Within r2SCAN on HSE06 geometries, a defect pair of an interstitial H atom and an interstitial H atom in BN (space group F-43m) (charge +1, spin 1/2, about C3v symmetry, nucleus: H with 1 B at 1.31 Å, part of the defect and with the most spin) (remark: this charge is never the stable one) is found to have a ¹H Fermi contact coupling of 861 MHz, a ¹H anisotropic hyperfine constant b (A∥ = a + 2b) of 29.0 MHz and a N↑ − N↓ in the atom's Voronoi cell of 0.323 electrons.

A defect pair of a substitutional Zn impurity at the Al site and an interstitial H atom in wurtzite AlN (charge +1, spin 1/2, about Cs symmetry, nucleus: H with 1 N at 1.01 Å and 1 Zn at 1.85 Å, part of the defect, 2.64 Å from the atom with the most spin) was studied in r2SCAN on HSE06 geometries, where its ¹H Fermi contact coupling equals 1.72 MHz, its ¹H anisotropic hyperfine constant b (A∥ = a + 2b) equals 1.32 MHz and its N↑ − N↓ in the atom's Voronoi cell equals -0.003 electrons.

Interstitial H next to interstitial H in ZrSiO4 (space group I41/amd) (charge -1, spin 1/2, about C1 symmetry, nucleus: H with 1 H at 0.74 Å and 2 Zr at 2.31 to 2.46 Å, part of the defect, 2.31 Å from the atom with the most spin) was studied in HSE06 (remark: this charge is never the stable one), where its ¹H Fermi contact coupling equals -10.1 MHz, its ¹H anisotropic hyperfine constant b (A∥ = a + 2b) equals 10.2 MHz, its N↑ − N↓ in the atom's Voronoi cell equals 0.070 electrons, its spin-up minus spin-down s occupation in the atom's PAW sphere equals -0.002 electrons and its integrated p spin density inside the atomic PAW sphere equals 0.003 electrons.

Within r2SCAN on HSE06 geometries, Hf on Y's site next to interstitial H in cubic Y2O3 (space group Ia-3) (charge +1, spin 1/2, on the Y site with 6 O at a mean 2.28 Å, about C1 symmetry, nucleus: H with 6 O at 2.38 to 2.59 Å and 4 Y at 2.41 to 2.49 Å, part of the defect and with the most spin) (remark: this charge is never the stable one) is found to have a ¹H Fermi contact coupling of 1091 MHz, a ¹H anisotropic hyperfine constant b (A∥ = a + 2b) of 1.08 MHz and a N↑ − N↓ in the atom's Voronoi cell of 0.581 electrons.

Within r2SCAN on HSE06 geometries, a defect pair of a substitutional Ga impurity at the Ti site and an interstitial H atom in rutile TiO₂ (space group P4₂/mnm) (charge -1, spin 1/2, about C1 symmetry, nucleus: H with 1 O at 0.98 Å, part of the defect, 5.62 Å from the atom with the most spin) is found to have a ¹H Fermi contact coupling of 0.01 MHz, a ¹H anisotropic hyperfine constant b (A∥ = a + 2b) of 0.30 MHz and a N↑ − N↓ in the atom's Voronoi cell of 0.000 electrons.